First-principles data

Within RPBE//rev-vdW-DF2, the reaction Ni(iPr-amd)2(g) + 1/2 [Al(N(CH3)2)3]2(g) → NiAl(s) + 2 CH3CH(CH3)NC(CH3)NC(CH3)CH3(g) + 3/2 HN(CH3)2(g) + 3/2 CH3NCH2(g) + H2(g) (iPr-amd: N,N'-diisopropylacetamidinate) (remark: this method missed its lab check, putting depositions too far uphill) is found to have a reaction energy without zero-point or thermal corrections of 1.05 eV, a Gibbs reaction energy at 200 °C, all gases at 1 bar each of -3.19 eV, a Gibbs reaction energy at 300 °C, all gases at 1 bar each of -3.97 eV and a Gibbs reaction energy at 400 °C, all gases at 1 bar each of -4.74 eV. the gas-phase dissociative ionization e⁻ + Hf(SiCl3)(NMe2)3 → Hf(SiCl3)(NMe2)2 + NMe2⁺ (rearranged) + 2 e⁻ was studied in r2SCAN-D4//ωB97X-D3(BJ) (remark: not checked against measurements), where its minimum energy thermochemically required for the reaction at 0 K equals 10.24 eV. Within HSE06+D3(BJ), an O vacancy near the interface of amorphous SiO2 on monolayer MoS2 (4.1 Å into the amorphous SiO2 from interface 1, at a site bonded to 2 Si) (remark: one site in one model) is found to have a total spin magnetisation in charge state +1 of 1 μB, a closest Si–Si distance across the vacancy at charge +1 of 3.89 angstrom and a largest atomic Hirshfeld spin population, on Si, charge state +1 of 0.67 μB. An In atom (neighbours O at 2.09, 2.09, 2.11, 2.15 and 2.29 Å; nearest metal Zn at 3.10 Å; 4.93 Å from the defect) at an O vacancy holding one H (charge 0; as H on metal; the missing O was bonded to 3 In; nearest metals In at 2.0 Å, In at 2.2 Å, In at 2.3 Å, Zn at 3.1 Å and In at 3.1 Å) in InGaZnO$_4$ (amorphous) was studied in r2SCAN (remark: a learned potential made the glass; the structure isn't a minimum in HSE06; it may ionize in a larger cell; this form is never the stable one in HSE06), where its spin-up minus spin-down s-electron count in the atomic PAW sphere equals 0.003 electrons, its p-orbital spin population in the atom's PAW sphere equals 0.000 electrons and its spin-up minus spin-down d occupation in the atom's PAW sphere equals 0.000 electrons.